{"formula": "Ge(100)-(2×1):Cl with Cl–Ge–Ge–Cl dimers", "case": "surface Ge atom (bonded to 4 Ge; 3.3 Å below the surface's top heavy atom; one of 8 alike)", "xc": "PBEsol ΔSCF on r²SCAN+rVV10 geometries", "remark": "a 3p hole stands in for the 3d one", "core-level Ge 3d5/2 binding energy (from the vacuum level, calibrated to one measured line) [eV]": 35.14, "core-level Ge 3d5/2 binding-energy shift (relative to the substrate's own line) [eV]": -0.06}
{"formula": "Si0.5Ge0.5(100)-(2×1) with the dangling bond of every dimer atom saturated by one H", "case": "surface Ge atom (bonded to 2 H and 2 Ge; 0.1 Å above the adsorbate-free surface's top heavy atom) beside reacted SF6 (split into F4S (with no bond to the surface) and 2 × F (on Si)), coverage 0.82 per nm²", "xc": "r²SCAN ΔSCF on r²SCAN+rVV10 geometries", "remark": "its lab check passed, but had no case like this; one random arrangement of the alloy; a 3p hole stands in for the 3d one; other products may be lower", "core-level Ge 3d5/2 binding energy (from the vacuum level of the adsorbate-free surface, calibrated to one measured line) [eV]": 34.02, "core-level Ge 3d5/2 binding-energy shift (relative to the substrate's own line) [eV]": 0.39, "initial-state part of the Ge 3d5/2 shift (relative to the substrate's own line) [eV]": -0.02, "final-state (screening) part of the Ge 3d5/2 shift (relative to the substrate's own line) [eV]": 0.41}
{"formula": "clean Cu(111) surface", "case": "Ge atom (bonded to 3 Cu of the surface) of reacted GeI4 (split into GeI (on Cu) and 3 × I (on Cu)), coverage 1.14 per nm²", "xc": "PBEsol ΔSCF on r²SCAN+rVV10 geometries", "remark": "its lab check passed, but had no case like this; a 3p hole stands in for the 3d one; other products may be lower", "core-level Ge 3d5/2 binding energy (from the Fermi level, calibrated to one measured line) [eV]": 28.95}
{"formula": "(2×2) phase of fcc-site O on Ir(111) at 1/4 ML coverage", "case": "Ge atom (in ClGe; bonded to Cl, and to 3 Ir of the surface) of reacted GeCl4 (split into ClGe (on Ir) and 3 × Cl (on Ir)), coverage 0.98 per nm²", "xc": "r²SCAN ΔSCF on r²SCAN+rVV10 geometries", "remark": "its lab check passed, but had no case like this; a 3p hole stands in for the 3d one; other products may be lower", "core-level Ge 3d5/2 binding energy (from the Fermi level, calibrated to one measured line) [eV]": 29.53}
{"formula": "hydroxylated α-Al2O3(0001) termination with 15.3 μ-OH/nm²", "case": "Ge atom (bonded to 4 F, and to O of the surface) of intact adsorbed GeF4, coverage 0.73 per nm²", "xc": "r²SCAN ΔSCF on r²SCAN+rVV10 geometries", "remark": "its lab check passed, but had no case like this; a 3p hole stands in for the 3d one; less sure, as electrons probably drifted into a level that the hole pulls down", "core-level Ge 3d5/2 binding energy (from the vacuum level of the adsorbate-free surface, calibrated to one measured line) [eV]": 37.33}
{"formula": "pristine rutile GeO2(110)", "case": "surface Ge atom (bonded to 5 O; 1.5 Å below the surface's top heavy atom; one of 6 alike)", "xc": "HSE06 ΔSCF on r²SCAN+rVV10 geometries", "remark": "its lab check passed, but had no case like this; a 3p hole stands in for the 3d one; less sure, as electrons probably drifted into a level that the hole pulls down", "core-level Ge 3d5/2 binding energy (from the vacuum level, calibrated to one measured line) [eV]": 39.45, "core-level Ge 3d5/2 binding-energy shift (relative to the substrate's own line) [eV]": 0.71}
{"formula": "(101) surface of α-cristobalite SiO2 with a single-silanol density of 4.9 nm⁻²", "case": "Ge atom (in GeH2; bonded to 2 H, and to O and Si of the surface) of reacted GeH2 (turned into GeH3O (with OH from the slab, on Si)), coverage 0.61 per nm²", "xc": "PBEsol ΔSCF on r²SCAN+rVV10 geometries", "remark": "its lab check passed, but had no case like this; a 3p hole stands in for the 3d one; other products may be lower", "core-level Ge 3d5/2 binding energy (from the vacuum level of the adsorbate-free surface, calibrated to one measured line) [eV]": 36.34}
{"formula": "bare, unpassivated NiSi(010) (space group No. 62, Pnma setting, b shortest)", "case": "Ge atom (in Cl2Ge; bonded to 2 Cl, and to Ni of the surface) of reacted GeCl4 (split into Cl3Ge (on Ni and Si) and Cl (on Si)), coverage 0.89 per nm²", "xc": "RPBE ΔSCF on r²SCAN+rVV10 geometries", "remark": "its lab check passed, but had no case like this; the thin slab distorts; the surface is metastable, as it has a lower form; a 3p hole stands in for the 3d one; other products may be lower", "core-level Ge 3d5/2 binding energy (from the Fermi level, calibrated to one measured line) [eV]": 30.47}
{"formula": "gaseous germanium dichloride (GeCl2)", "case": "Ge atom (bonded to 2 Cl), isolated molecule", "xc": "RPBE ΔSCF on r²SCAN+rVV10 geometries", "remark": "a 3p hole stands in for the 3d one", "core-level Ge 3d5/2 binding energy (from the vacuum level, calibrated to one measured line) [eV]": 38.37, "core-level Ge 3d5/2 binding-energy shift (relative to Ge bonded to 4 H in gaseous GeH4) [eV]": 1.51}